DFT results

r²SCAN predicts that Bi at the Σ13 (510)[001] symmetric tilt grain boundary in bcc Mo (one solute atom per 0.76 nm²) (remark: this method missed its lab check) has a segregation energy at the most stable site, relative to a substitutional site in bulk Mo (negative = favorable segregation) of -1.93 eV.